DFT results

Task: estimate the optB88-vdW//rev-vdW-DF2 result for loss of one I atom from adsorbed Al(CH$_3$)I$_2$ to the surface, forming Al(CH$_3$)I* and I*, on Al-terminated Al$_3$Ta(110) (remark: this method puts whole depositions too far uphill).
Answer: energy change of the surface reaction, each species adsorbed on its own 0.27 eV

Task: estimate the RPBE//rev-vdW-DF2 result for cleavage of H from the cyclic adsorbate cyclo[C(CH(CH$_3$)$_2$)CH(O)CHC(CH$_3$)CHCH]*, leaving cyclo[C(CH(CH$_3$)$_2$)CH(O)CHC(CH$_2$)CHCH]* and H*, on Ru(0001) (remark: not checked against measurements).
Answer: energy change of the surface reaction, each species adsorbed on its own -0.54 eV